formula; theory; remark; result
amorphous Si95N5 at 2.344 g/cm³; r2SCAN+rVV10; a learned potential made the glass; "elastic modulus 122.472 GPa; average bond length d_avg 2.317 Å; energy of formation 0.177 eV atom⁻¹; calculated pressure -0.244 GPa"
amorphous B0.086C0.914:H (19 at.% H, 2.886 g/cc); r2SCAN+rVV10; a learned potential made the glass; "elastic modulus 588.739 GPa; mean coordination number 3.779; average bond length d_avg 1.526 Å; energy of formation 0.438 eV atom⁻¹; calculated pressure 22.608 GPa"
amorphous Si78C22 at 2.515 g/cm³; r2SCAN+rVV10; a learned potential made the glass; "elastic modulus 153.735 GPa; average bond length d_avg 2.168 Å; energy of formation 0.230 eV atom⁻¹; calculated pressure -2.556 GPa"
amorphous C:H (47 at.% H, 1.715 g/cc); r2SCAN+rVV10; a learned potential made the glass; "elastic modulus 91.200 GPa; mean coordination number 3.456; average bond length d_avg 1.487 Å; energy of formation 0.095 eV atom⁻¹; calculated pressure 5.763 GPa"
amorphous Si45N30C25 at 2.381 g/cm³; r2SCAN+rVV10; a learned potential made the glass; "elastic modulus 190.081 GPa; average bond length d_avg 1.844 Å; energy of formation -0.309 eV atom⁻¹; calculated pressure -9.795 GPa"
amorphous Si:H (44 at.% H, 2.072 g/cc); r2SCAN+rVV10; a learned potential made the glass; "elastic modulus 78.214 GPa; mean coordination number 4.004; average bond length d_avg 2.316 Å; energy of formation 0.202 eV atom⁻¹; calculated pressure 5.637 GPa"
amorphous Si0.759C0.241:H (21 at.% H, 2.053 g/cc); r2SCAN+rVV10; a learned potential made the glass; "elastic modulus 94.242 GPa; average bond length d_avg 2.153 Å; energy of formation 0.214 eV atom⁻¹; calculated pressure -2.628 GPa"
amorphous Si:H (33 at.% H, 2.182 g/cc); r2SCAN+rVV10; a learned potential made the glass; "elastic modulus 86.332 GPa; mean coordination number 4.000; average bond length d_avg 2.323 Å; energy of formation 0.224 eV atom⁻¹; calculated pressure 5.010 GPa"
amorphous Si0.151C0.849:H (14 at.% H, 2.051 g/cc); r2SCAN+rVV10; a learned potential made the glass; "elastic modulus 163.209 GPa; mean coordination number 3.293; average bond length d_avg 1.605 Å; energy of formation 0.379 eV atom⁻¹; calculated pressure 0.632 GPa"